(10-14)-oriented ordered GaTe₀.₃₇₅S₀.₆₂₅ surface [R3m, #160] / r²SCAN+rVV10 (remark: may be polar) / surface energy: 0.52 J/m²